{"formula": "Si", "sg": "Fd-3m", "case": "interstitial Ta at the 30° Shockley partial, Burgers vector 1/6⟨112⟩, line along ⟨110⟩, glide plane (111), core structure: glide set, with its core atoms paired along the line, one defect per 15.4 Å of line", "xc": "r2SCAN", "remark": "this method missed its lab check", "Eb to the dislocation (Eb > 0 attractive), EF − E_VBM = 0.14 eV [eV]": 0.34, "Eb to the dislocation (Eb > 0 attractive), EF − E_VBM = 0.73 eV [eV]": 0.16}
{"formula": "SiC", "sg": "F-43m", "case": "N substituting for C at the Si core of the Lomer edge dislocation, Burgers vector 1/2⟨110⟩, line along ⟨110⟩, glide plane (001), core structure: 5/7 ring, one defect per 12.3 Å of line", "xc": "r2SCAN", "remark": "this method missed its lab check in Si; the crystal between the cell's cores is strongly sheared", "Eb to the dislocation (Eb > 0 attractive), EF − E_VBM = 0.34 eV [eV]": 0.62, "Eb to the dislocation (Eb > 0 attractive), EF − E_VBM = 1.66 eV [eV]": 0.62}
{"formula": "GaAs", "sg": "F-43m", "case": "Ga-site C in the core of the 30° Ga-core Shockley partial, Burgers vector 1/6⟨112⟩, line along ⟨110⟩, glide plane (111), core structure: glide set, with its core atoms paired along the line, one defect per 16.0 Å of line", "xc": "dielectric-dependent r2SCAN hybrid on r2SCAN geometries", "remark": "the same calculation in r2SCAN missed its lab check in Si; includes the potential of a charged line, which depends on the cell", "dislocation binding energy of the defect with charge +1, positive if attractive [eV]": 1.37}
{"formula": "GaN", "sg": "P6_3mc", "case": "Ge replacing Ga at a screw-type threading dislocation with a c-type Burgers vector, pure screw, b = [0001] along its own line, minimum-energy core found, single defect in a cell 10.4 Å long along the line", "xc": "r2SCAN", "remark": "this method missed its lab check in Si", "dislocation binding energy of the defect with charge +1, positive if attractive [eV]": 0.79}